Computed values

An Al atom (bonded to 3 O at 1.78 to 1.82 Å and 1 Al at 2.58 Å; 1.8 Å from the defect's centre; 1.9 Å into the amorphous Al2O3 from the interface at the Ga face (0001) of GaN) at an O vacancy (charge 0; 2.7 Å into the amorphous Al2O3 from the interface at the Ga face (0001) of GaN) in a stack of Al₂O₃/GaN(0001) interface was studied in PBEsol ΔSCF on HSE06 geometries (remark: atoms' shifts narrowly missed their lab check; one small model of the interface; the glass has partly ordered; the frozen core made Al's shifts 12% off in test molecules), where its ΔBE (Al 2p, same atom, with defect minus without) equals -1.03 eV, its initial-state contribution to the Al 2p core-level shift relative to the same atom without the defect equals -0.50 eV and its final-state component of the Al 2p CLS vs. the same atom in the defect-free cell equals -0.53 eV.
Within r2SCAN+rVV10, AsH₃ adsorption on isolated single-layer h-BN without a substrate (coverage 0.74 × 10¹⁴ cm⁻², molecular state) is found to have an E_def,surf of 0.00 eV, an adsorbate preparation energy of 0.00 eV, an interaction energy of the strained adsorbate and surface in the distortion/interaction analysis of -0.20 eV, an adsorption energy contribution from nonlocal vdW correlation of -0.12 eV, a change in zero-point energy upon adsorption of 0.02 eV and a harmonic wavenumber of the highest-frequency adsorbate mode of 2195 cm^-1.